Calculations on W3Pt in Pm-3n with PET-OMAD-S (machine-learned potential) yield a formation energy of 0.00 eV per atom.
With BLYP, we obtain for the Au_Mg^× defect (site 1 of 2) in tetragonal Mg3Au12In in P4/mmm (32-atom host supercell) a density of states within about 0.4 eV of the Fermi level of 0.296 states/eV per atom.
With HSE06, we obtain for the Pt_Ge defect in thortveitite-type indium germanate (1 of 6 replaced) (remark: doubtful: it includes the strain energy of another functional's geometry) a substitution energy of 6.43 eV.
Calculations on the Cr_Si defect (site 1 of 2) in monoclinic silicon diselenide in P21/c (1 of 8 replaced) with r2SCAN+rVV10 yield a net spin moment of the cell of 2 μB and a largest spin moment on one atom of 2.292 μB.
Calculations on a (010) slab of monoclinic strontium disulfide in C2/c (9.0 Å thick film) with MACE-MPA-0 (machine-learned potential) yield a surface energy of 0.71 J/m².
With HSE06, we obtain for a vanadium substitutional on Nb in monoclinic niobium diarsenide in C2/m (1 of 16 replaced) a calculated gap between filled and empty levels of 0.078 eV.
With PBEsol, we obtain for the (100) surface of LaPtGe3 in P2/m (4.2 Å film) a work function of 3.62 eV.
Calculations on the Ni_Al defect in rhombohedral LAO (25% Ni doping) with vdW-DF2 yield a net spin moment of the cell of 0.998 μB and a largest spin moment on one atom of 0.783 μB.